We ran r2SCAN+rVV10 on In2AlAsSe3 (Cm) and found that its bulk modulus is 36 GPa.

We ran PBEsol+DMFT at 600 K, paramagnetic on Nb4BaO6 (#123) and found that its mass enhancement by DMFT is 1.15, its electronic heat capacity coefficient γ by DMFT, per formula unit is 8.4 mJ/(mol K²), its instantaneous local moment by DMFT is 1.545 μB, its lasting local moment by DMFT is 0.14 μB and its paramagnet's gap by DMFT is 0.0 eV.

We ran r2SCAN meta-GGA on Co3Fe13 (100) (#123) and found that its surface energy is 2.65 J/m².

When NiTiH3 (#63) is calculated with the RPA on the volume (on r2SCAN's orbitals), the volume by the RPA is 7.01 Å³ per atom.

We ran r2SCAN meta-GGA on CuRbO (#139) and found that its shear modulus is 12 GPa and its Young's modulus is 33 GPa.

We ran DFT (PBEsol) on L21 SnMnCo2 and found that its calculated band gap is 0.00 eV.

We ran r2SCAN+U on Ba2V3O8(OH) (P21/m) and found that its net moment is 0.00 μB per atom.

We ran r2SCAN meta-GGA on Ni3Sc (221) (#221) and found that its work function is 3.90 eV.

We ran r2SCAN+U on orthorhombic thulium cobaltite and found that its energy of formation is -2.67 eV per atom.

When γ′-NiFe3N is calculated with r2SCAN meta-GGA, the shear modulus is 58 GPa and the Young's modulus is 158 GPa.

When the (112) surface of BaIn6 (P4/nbm) is calculated with r2SCAN meta-GGA, the work function is 3.72 eV.

We ran r2SCAN meta-GGA on MoCa2O4 (#61) and found that its shear modulus is 56 GPa and its Young's modulus is 149 GPa.

We ran r2SCAN meta-GGA on Mg3Nb6O11 (P-3m1) and found that its net moment is 0.00 μB per atom.

We ran r2SCAN, from the elastic constants on SnCuLa3Se7 (#173) and found that its longitudinal sound speed of a polycrystal is 3.74 km/s, its shear sound speed of a polycrystal is 2.03 km/s and its Debye temperature from the elastic constants is 224 K.

When CoW2B2 (#71) is calculated with r2SCAN meta-GGA, the logarithmic mean energy of the phonons that couple in r2SCAN is 29.1 meV, the London penetration depth without defects in r2SCAN is 51 nm, the coherence length without defects in r2SCAN is 3579 nm and the product of λ and the phonons' mean square energy in r2SCAN is 540 meV².

We ran evGW0 on Hf3GeO8 (I-42m) and found that its calculated band gap is 7.17 eV.